Computed values

Formula	System	Method	Remark	Result
V_O–H pair near the Al2O3/Al0.25Ga0.75N(0001) heterointerface	0.8 Å into the amorphous Al2O3 from interface 1, the Ga face, (0001), of Al0.25Ga0.75N against Al2O3	TASK	one site in one model; the passivant doesn't stay bonded at the defect; a nearby site is lower; a lower state of another sort isn't counted; the same calculation in HSE06 missed its lab check	(+3/+1) charge transition level above the VBM of Al0.25Ga0.75N 0.64 eV
interstitial O near the interface of SiO2 on the polar faces of Al0.25Ga0.75N	0.5 Å into the amorphous SiO2 from interface 2, the N face, (000-1), of Al0.25Ga0.75N against SiO2, bonded to 1 Ga + 1 Si at charge +2, bonded to 1 Ga + 1 Si at charge -2	HISS	one site in one model; the defect moves or rebonds away from this site; the same calculation in HSE06 missed its lab check	(+1/0) charge transition level above the VBM of Al0.25Ga0.75N 1.26 eV
Si on Ga's site with added H near the interface of Si3N4 on the polar faces of Al0.25Ga0.75N	3.2 Å into the Al0.25Ga0.75N from interface 1, the metal face, (0001), of Al0.25Ga0.75N against Si3N4	r²SCAN	one site in one model; the passivant doesn't stay bonded at the defect; its depth differs with its charge; the same calculation in HSE06 missed its lab check	(+2/+1) charge transition level above the VBM of Al0.25Ga0.75N 2.07 eV; (+1/0) charge transition level above the VBM of Al0.25Ga0.75N 2.22 eV